Simulation summary

intermetallic PtCuAl3 in P3m1, neutral N interstitial (N_i), 30-atom host supercell; DFT (PBE); D(E) averaged from about 0.4 eV below to about 0.4 eV above E_F 0.203 states/eV per atom
gallium vanadium telluride (GaVTe4) in P2/m; optB88-vdW; D(E) averaged from about 0.4 eV below to about 0.4 eV above E_F 0.588 states/eV per atom; largest single-site spin moment (m_max) 1.298 μ_B
GePbCSn in R3m, Ga substitutional on Ge (Ga_Ge), Ga doping level: 25%; DFT (r2SCAN); D(E) averaged from about 0.4 eV below to about 0.4 eV above E_F 0.213 states/eV per atom
Co2PtPdSi2 in P-4m2; DFT (PBE); D(E) averaged from about 0.4 eV below to about 0.4 eV above E_F 0.530 states/eV per atom
ThIrGa in P31m; DFT (r2SCAN); D(E) averaged from about 0.4 eV below to about 0.4 eV above E_F 0.593 states/eV per atom
Ba4FeNiO8 in Pc; DFT (PBEsol); D(E) averaged from about 0.4 eV below to about 0.4 eV above E_F 0.382 states/eV per atom; electron spin polarization in an energy window around E_F 35.40 %; largest single-site spin moment (m_max) 2.762 μ_B
Ti2TaNbCo12 in I4/mmm; DFT (PBEsol); D(E) averaged from about 0.4 eV below to about 0.4 eV above E_F 1.201 states/eV per atom; enthalpy of mixing ΔH_mix from the P4/mmm end members TiTaCo6 and TiNbCo6 0.083 meV per atom
hafnium niobium oxide (Hf3NbO8) in I-42m, neutral O vacancy (V_O) (10-fold site), 24-atom host supercell; DFT (r2SCAN) (remark: doubtful); D(E) averaged from about 0.4 eV below to about 0.4 eV above E_F 0.289 states/eV per atom
Co2Ni2Si7Ge in Fmm2; DFT (PBE); D(E) averaged from about 0.4 eV below to about 0.4 eV above E_F 0.228 states/eV per atom
tantalum niobium nitride (TaNbN2) in Pmm2; DFT-LDA; D(E) averaged from about 0.4 eV below to about 0.4 eV above E_F 0.099 states/eV per atom
tin germanide (SnGe) in F-43m; DFT (r2SCAN) (remark: doubtful); D(E) averaged from about 0.4 eV below to about 0.4 eV above E_F 0.038 states/eV per atom
Cu2Sb-type manganese aluminum germanide in P4/nmm, Co substitutional on Mn (Co_Mn), Co doping level: 25%; rSCAN (remark: doubtful); D(E) averaged from about 0.4 eV below to about 0.4 eV above E_F 0.294 states/eV per atom; electron spin polarization in an energy window around E_F -12.36 %; total spin moment m_s of the cell 4.83 μ_B; largest single-site spin moment (m_max) 2.370 μ_B